First-principles data

Task: estimate the DFT-PBEsol result for MoTi (No. 65).
Answer: N(E) within ~0.2 eV of EF 1.139 states/eV per atom, mean magnitude of the group velocity on the Fermi surface 4.635 10⁵ m/s, Hill-averaged shear modulus GH 51.09 GPa, Young's modulus (Voigt–Reuss–Hill average) 140.7 GPa, ν (Hill average) 0.377 and longitudinal acoustic velocity (polycrystalline average) 5.767 km/s

Task: estimate the DFT-PBEsol result for GaAl7As8 (P-4m2) (+2% biaxial strain in the (001) plane).
Answer: energy relative to the unstrained structure 5.912 meV atom⁻¹ and mean in-plane normal stress in the tension-positive convention 2.030 GPa